| Crystal | Space group | Theory | Density [g/cm³] | Energy above competing phases [meV/atom] | Cohesive energy [eV/atom] |
|---|---|---|---|---|---|
| Rb2AgFeBr6 | I4/m, No. 87 | r2SCAN+rVV10 | 4.55 | 7 | 3.06 |
| SrMnSn | P4/nmm, No. 129 | r2SCAN+rVV10 | 5.24 | -7 | 3.51 |